Calculated properties

crystal  space group  method  lowest Γ-point phonon frequency excluding acoustic modes (imaginary reported as negative) [cm^-1]
B1 N6 Sc4 Y1  #99  MACE-MPA-0 (machine-learned potential)  -541.3